According to ωB97M-V/SMD//B3LYP-D4, the cleavage of the Si-N bond in Si(NH2)3-NH2 (a Si3N4 model cluster) by aqueous F⁻ (3 further explicit waters, etchant at 1 mol/L, associative path) (remark: this method missed its lab check; ωB97M-V's Si-N barriers are far below those from measured etch rates) has a Δ‡G at 25 °C (greatest increase from the reactants or any preceding local minimum) of 74.1 kJ/mol, a log10 k (Eyring, per bond, k in s⁻¹, 25 °C, 1 M etchant) of -0.2 and a decimal logarithm of the second-order Eyring rate coefficient per bond in dm³ mol⁻¹ s⁻¹ at 25 °C and infinite dilution of -0.2.
According to B2GP-PLYP-D3(BJ)//ωB97X-D3(BJ), the gas-phase dissociation FeI2(CO)2 → FeI2(CO) + CO (remark: not checked against measurements; a ground state's spin is unsure) has a bond dissociation energy D_0 of 0.60 eV.
At the binary-encounter-Bethe (BEB) theory on Hartree-Fock orbitals with an ωB97M-V threshold level, gaseous Zr(NMe2)(OH)2 (name: (dimethylamido)dihydroxozirconium) (remark: not checked against measurements; Hartree-Fock's electronic state may differ from DFT's) shows a σ_ion (total, electron impact, 50 eV) of 15.0 Å², a σ_ion (total, electron impact, 70 eV) of 16.1 Å², a σ_ion (total, electron impact, 100 eV) of 15.9 Å², a σ_ion (total, electron impact, 200 eV) of 12.9 Å², a σ_ion (total, electron impact, 500 eV) of 7.71 Å² and a σ_ion (total, electron impact, 1000 eV) of 4.71 Å².
At the HISS level, V_OH defect (one H inside an O vacancy) in a-In-Ga-Zn-O with In:Ga:Zn = 2:1:1 (mean over sites) (remark: a learned potential made the glass; not checked against measurements) shows a reaction energy per H atom for vacancy filling by H2 gas (negative if favourable), vacancy charge 0 empty and +1 filled, E_F at the conduction band minimum of -0.27 eV and a reaction energy per H atom for vacancy filling by H2 gas (negative if favourable), vacancy charge +2 empty and +1 filled, E_F at the conduction band minimum of -0.93 eV.
At the DFT-HSE06 level, a vacant N site (Va(N)) in Si2N2O (disilicon dinitride oxide) (Cmc2_1, No. 36) (charge -2, spin 1/2, about C1 symmetry, nucleus: N with 3 Si at 1.70 to 1.80 Å, 3.88 Å from the atom with the most spin) shows an atomic p spin population ρ_p (PAW sphere) of 0.018 electrons.
According to DFT-r2SCAN, O-substituted wurtzite Al0.75Sc0.25N (anion-site fraction 6.25%) with compensating cation vacancies (cation-site fraction 2.08%) ((0001) film at +2% biaxial strain, one quasi-random Al35Sc12N45O3 cell, single domain) (remark: not checked against measurements) has a piezoelectric coefficient e33 of 2.48 C/m², a piezoelectric coefficient e31 of -0.54 C/m², a piezoelectric coefficient e15 of -0.13 C/m² and a piezoelectric stress constant e31,f of a clamped thin film of -1.91 C/m².
At the r²SCAN-D4//ωB97X-D3(BJ) level, the gas-phase dissociative ionization e⁻ + SnF4(NCMe) → SnF3(NCMe) + F⁺ + 2 e⁻ (NCMe: acetonitrile) (remark: not checked against measurements) shows a thermodynamic threshold (T = 0 K) of 22.24 eV.
At the PBE0-D3(BJ)//ωB97X-D3(BJ) level, gaseous Mo(C2H4)(CO) (name: carbonyl(ethylene)molybdenum) (remark: not checked against measurements; a ground state's spin is unsure) shows an IP_vert of 7.14 eV, an adiabatic ionization energy (AIE) of 6.62 eV, an EA_vert of 0.61 eV, an adiabatic electron affinity EA_ad of 0.77 eV and a first VDE of the corresponding monoanion of 1.08 eV.
According to PBEsol ΔSCF on r²SCAN geometries, substitutional Si on the P site (Si(P)) in zinc blende indium monophosphide (F-43m, No. 216) (charge -1, atom: Si with 4 In at 2.53 Å, part of the defect) (remark: such values missed their lab check; one k-point can split like atoms by about 0.3 eV; the frozen core may make Si's shifts 10 to 20% too large) has a Si 2p core-level shift with respect to Si_In in the +1 charge state of -3.04 eV.
According to ωB97X-D3(BJ), the gas-phase protolysis RhCp(CO)2 + HCOOH → Rh(HCOO)(CO)2 + CpH has a Rh–O internuclear separation for the new bond in the first-listed product of 2.11 Å, a Mayer bond order between the newly bonded Rh and O atoms in the first product of 0.84, a Hirshfeld atomic charge of rhodium in product 1 of 0.28 e, a H–C internuclear separation for the new bond in the second-listed product of 1.11 Å and a Mayer bond order of the new H-C bond in the second product of 0.92.
At the DFT-r2SCAN level, a Zn atom (bonded to 4 O; 3.23 Å from the defect) at an O vacancy holding one H (charge -1; as H on metal; the missing O was bonded to 1 Ga and 3 Zn; nearest metals Zn at 2.0 Å, Ga at 2.0 Å, In at 2.1 Å, Zn at 2.8 Å and Ga at 2.9 Å) in InGaZnO4 (amorphous, quench rate = 3 K/ps) (remark: such values missed their lab check; a learned potential made the glass; metals trap two of the electrons, and in HSE06 such forms are almost never as stable as charge +1) shows a C_Q(⁶⁷Zn) of 14.7 MHz and an asymmetry parameter of the nuclear quadrupole interaction of 0.18.
According to r²SCAN on r²SCAN+rVV10 geometries, an S atom (in F4S, which has no bond to the surface; bonded to 4 F) of reacted SF6 (split into F4S (with no bond to the surface) and 2 × F (on Ti)) on (111)-oriented TiN with O on every N site of the next growth layer and H attached to one of every three such O atoms (coverage 1.08 per nm²) (remark: an idealized termination; other products may be lower; a charge-transfer final state, so the main line may lie higher) has a Q_Bader of S (final state, incl. core-hole charge) of 1.86 e and a ΔN_Bader of the adsorbate (core-hole state minus ground state, overestimates charge transfer) of 1.01.
According to r²SCAN-D4//PBE0-D3(BJ), the gas-phase reaction In(acnac) → In + acnac (acnac: 4-methylamino-3-penten-2-onato) (remark: not checked against measurements; spin-orbit coupling is treated only roughly) has a bond dissociation enthalpy (BDE) at 298 K of 342.3 kJ/mol.
According to optB88-vdW//r²SCAN+rVV10, the reaction O-H* + HfCl4 → O-HfCl3* + HCl at a full inhibitor layer of butylphosphonic acid (bound by BuPO3H2 + OH* → PC4H10O3* + H2O; 4.5 per nm²), less one molecule per cell, on hydroxylated monoclinic ZrO2(-111) with 4.5 bridging OH nm⁻² (1.33 nm² cell) (remark: not checked against measurements; other bonds change too; the reference layer relaxed to a lower form; the separated products may be too high) has a reaction energy from the separated reactants to the separated products of -0.06 eV.
According to r²SCAN+rVV10, CH4 adsorbed on bare Ni(111) (coverage 1.20 per nm², intact) has a shortest nonbonded H···Ni distance between adsorbate H and surface Ni of 2.78 Å and a maximum adsorption-induced C–H bond length change of 0.005 Å.
According to ωB97M-V//ωB97X-D3(BJ), the gas-phase electron–HfF2Cl collision process yielding the HfFCl⁺ fragment ion, a neutral F atom and 2 free electrons (remark: not checked against measurements) has a thermodynamic threshold (T = 0 K) of 14.33 eV.
At the transition-state theory on rev-vdW-DF2//r²SCAN+rVV10 level, the reaction [C8H20NSi]* + HfCp(NMe2)3 → NMe2* + [C8H20NSi]Hf(C5H5)(NMe2)2* (HfCp(NMe2)3 = (cyclopentadienyl)tris(dimethylamido)hafnium) at a full inhibitor layer of butyl(dimethylamino)dimethylsilane (bound by SiMe2(nBu)(NMe2) → SiC8H20N* + ½ H2; 1.3 per nm²), less one molecule per cell, on bare Cu(111) slab (1.48 nm² cell, gas at 10 Pa) (remark: not checked against measurements; from a constrained structure, not a true saddle; the final products' energy is unknown; with estimated vibrations) shows a lg(r_net / s⁻¹) per site, competing pathways excluded, T = 150 °C of -22.5, a lg(r_net / s⁻¹) per site, competing pathways excluded, T = 250 °C of -18.7 and a lg(r_net / s⁻¹) per site, competing pathways excluded, T = 350 °C of -16.1.
At the PBE0-D3(BJ) on r²SCAN+rVV10 geometries level, the reaction Si-CH3 + HBr → Si-Br + CH4 of one molecule with one Si-CH3 bond in OSG network (SiCOH) of composition Si27C18O45H54 with 1.5 silicon atoms per CH3 group (at one 1.83 Å bond picked as typical, with the attacked Si bonded to 3 O and 1 C, and the leaving C to 3 H and 1 Si at angles of 109°, 110° and 113° to the bond) (remark: barely checked against measurements; the glass is a bond-switching model; other bonds change too; probably about 0.2 eV too low, to judge by coupled cluster on molecules) shows a transition-state energy relative to the gas-phase molecule and pristine glass of 1.61 eV and an activation energy relative to the molecule's lowest-energy state next to the bond of 2.06 eV.
At the DFT-r2SCAN level, a Zn atom (bonded to 4 O; 3.61 Å from the defect) at interstitial H (charge -1; as H on metal; nearest metals Zn at 1.7 Å, In at 2.0 Å, Zn at 2.4 Å, Zn at 3.1 Å and Ga at 3.3 Å) in amorphous In-Ga-Zn-O (In:Ga:Zn = 1:1:4) (remark: such values missed their lab check; a learned potential made the glass; usually not the lowest form at this charge; the sign means little, as η is near 1) shows a C_Q(⁶⁷Zn) of 19.5 MHz and an asymmetry parameter of the nuclear quadrupole interaction of 0.92.
According to rev-vdW-DF2//r²SCAN+rVV10, the etch step (*Si)3SiH + HF(g) → (*Si)2SiHF + *SiH (HF breaking the Si-Si back bond) on H-terminated Si(111) with one H per top-layer Si atom (1.15 nm² cell) (remark: not checked against measurements) has an E_ads of the reactant prior to reaction (more negative = stronger binding) of -0.13 eV and an energy change from the separated reactants to the product of -0.24 eV.
According to r²SCAN+rVV10, CH4 over fluorinated m-HfO2(001) (7.6 F_br per nm²) (coverage 0.95 per nm², intact) (remark: not checked against measurements; one of several forms of this termination; the surface is metastable, as it has a lower form) has an E_ad (negative values indicate attraction to the surface) of -0.29 eV.
According to r²SCAN+rVV10, the etch step (*O)2TiF2 + H2O(g) → (*O)TiF2(OH) + *OH (H2O breaking the Ti-O back bond; once the site has reacted with 1 HF; Ti in place of the reacting Si atom; the site also has a dative bond to *OH) on single-silanol-terminated (101) surface of α-cristobalite SiO2 with a hydroxyl density of 4.9 nm⁻² (1.63 nm² cell) has an equilibrium length of the product's new Ti-O bond of 1.83 Å and an equilibrium length of the product's new O-H bond of 0.97 Å.
At the a collision-limit estimate on ωB97M-V//PBE0-D3(BJ) level, the gas-phase reaction Ti(NMe2)3(OSiMe3) → Ti(NMe2)3 + OSiMe3 (remark: not checked against measurements; unsure, as CCSD(T) disagrees) shows a log₁₀ of the upper-bound high-pressure-limit rate coefficient in s⁻¹ at 200 °C of -36.3, a log₁₀ of the upper-bound high-pressure-limit rate coefficient in s⁻¹ at 300 °C of -26.5 and a log₁₀ of the upper-bound high-pressure-limit rate coefficient in s⁻¹ at 400 °C of -19.7.
At the r²SCAN on r²SCAN+rVV10 geometries level, the reaction B-N + H2O → B-OH + H-N of one molecule with one B-N bond in a-SiBCN containing 8 at.% H (Si28B24N54C8H10 cell) (at one 1.44 Å bond picked for a low product, with the attacked B bonded to 2 N and 1 C, and the leaving N to 1 H and 2 B at angles of 104° and 114° to the bond) (remark: barely checked against measurements; the glass is a bond-switching model; this glass's gap and easiest reactions may be those of defects; probably about 0.2 eV too low, to judge by coupled cluster on molecules) shows a transition-state energy relative to the gas-phase molecule and pristine glass of 1.39 eV and an activation energy relative to the molecule's lowest-energy state next to the bond of 1.36 eV.
According to rev-vdW-DF2, cyclo-[CH(SiCl)CHCHCHCH] on Si-terminated TaSi2(10-12) has a shortest interfacial Si–Ta bond, adsorbate Si to surface Ta of 2.63 Å, a shortest bond between an Si atom of the adsorbate and an Si atom of the surface of 2.67 Å, a shortest interfacial C–Si bond, adsorbate C to surface Si of 1.93 Å, a shortest interfacial C–Ta bond, adsorbate C to surface Ta of 2.77 Å, an internal Cl-Si bond length of the adsorbate of 2.16 Å and an internal Si-C bond length of the adsorbate of 1.95 Å.
At the PBEsol on rescaled r²SCAN geometries level, a Cl interstitial defect (Cl(i)) in AuAl2 (gold dialuminide) (Fm-3m, No. 225) (under 1 bar each of HCl and H2, if no compound forms) (remark: not checked against measurements) shows a log10 of the chlorine solubility (atoms per host atom) at 100 °C of -46.1, a log10 of the chlorine solubility (atoms per host atom) at 400 °C of -27.2 and a log10 of the chlorine solubility (atoms per host atom) at 800 °C of -18.3.
At the DD-r²SCAN level, substitutional Be on the C site (Be(C)) in 4H-carborundum (P6_3mc, No. 186) (on the quasi-cubic site of C, net spin 0 μB at charge +2 and 1 μB at charge +1, in a metastable form at charge +1) (remark: it has rearranged away from the named sites; one charge is never the lowest (negative U); such values missed their lab check) shows a full width at half maximum of the emission band at 0 K for electron capture at charge +2 of 0.37 eV and a spectral width of the emission at T = 0 K (h⁺ capture, initial q = +1) of 0.39 eV.
At the scalar-relativistic r²SCAN level, the Ir–Pb pair (neutral atoms, isolated) (lowest electronic state found) shows a HOMO level at 1 Å separation of -4.84 eV, a HOMO level at 1.1 Å separation of -5.09 eV, a HOMO level at 1.2 Å separation of -4.63 eV, a HOMO level at 1.3 Å separation of -4.10 eV, a HOMO level at 1.4 Å separation of -3.77 eV and a HOMO level at 1.5 Å separation of -4.41 eV.
According to G0W0@r²SCAN, free-standing monolayer SnS (puckered) has a calculated E_g of 3.07 eV.
At the B2GP-PLYP-D3(BJ)//ωB97X-D3(BJ) level, the reaction GaF3(C2H4)(g) + e⁻ → GaF2(C2H4)⁻(g, weakly bound fragment complex) + F(g) (remark: not checked against measurements) shows a thermodynamic threshold (T = 0 K) of 2.77 eV.
According to scalar-relativistic LDA, the Cl–Xe pair (neutral atoms, isolated) (lowest electronic state found, relative to the separate atoms) (remark: not checked against measurements) has an interatomic potential at 0.6 Å of 959.3 eV, an interatomic potential at 0.7 Å of 579.2 eV, an interatomic potential at 0.8 Å of 371.8 eV, an interatomic potential at 0.9 Å of 250.6 eV, an interatomic potential at 1 Å of 172.0 eV and an interatomic potential at 1.1 Å of 118.9 eV.
At the transition-state theory on optB88-vdW//r²SCAN+rVV10 level, tricarbonyl(trimethylenemethane)ruthenium adsorbed on a full inhibitor layer of 3-hexyne (bound by hexyne → C6H9* + ½ H2; 3.4 per nm²) on bare Co(0001) (1.47 nm² cell) (remark: not checked against measurements; with estimated vibrations) shows a log10(k_des/s⁻¹) for molecular desorption at 150 °C of 11.5 and a log10(k_des/s⁻¹) for molecular desorption at 250 °C of 12.6.